DFT results

A surface Ru atom (bonded to O and 9 Ru, and to C of the adsorbate; 1.1 Å below the adsorbate-free surface's top heavy atom; one of 2 alike) beside intact adsorbed 3-hexyne on Ru(0001), with a quarter layer of O in hcp hollows (2×2) (coverage 0.99 per nm²) was studied in r2SCAN ΔSCF on r2SCAN+rVV10 geometries (remark: its lab check passed, but had no case like this), where its BE(Ru 3d5/2) relative to the Fermi edge with single-line experimental calibration equals 280.11 eV, its Ru 3d5/2 chemical shift referenced to the substrate's own Ru 3d5/2 line equals 0.11 eV, its initial-state contribution to the Ru 3d5/2 core-level shift relative to the substrate peak equals 0.11 eV and its ΔBE_final(Ru 3d5/2) vs. substrate peak equals 0.00 eV.